crystal & theory & bond length r(Nb–C) (reactant 1, reacting bond) [Å] & Mayer bond order of the reacting Nb-C bond in the first reactant & Hirshfeld charge q_Nb in reactant 1 [e] & separation between the Al and Cl atoms of the second reactant's reacting bond [Å] & Mayer bond order in reactant 2 of the Al–Cl bond involved in the reaction & q(Al) (Hirshfeld, second reactant) [e] \\
\hline
gas-phase ligand exchange NbCp(CO)4 + AlCl3 → NbCl(CO)4 + AlCpCl2 & ωB97X-D3(BJ) & 2.38 & 1.92 & 0.33 & 2.07 & 1.27 & 0.54 \\